DFT results

[r2SCAN+rVV10] BiSb3Te6 in Cm: Pugh's ductility index (B/G) = 1.56, longitudinal speed of sound = 2.91 km/s, shear wave velocity = 1.71 km/s, mean sound speed = 1.90 km/s, θD = 175 K, glass limit of κ_lat = 0.34 W/mK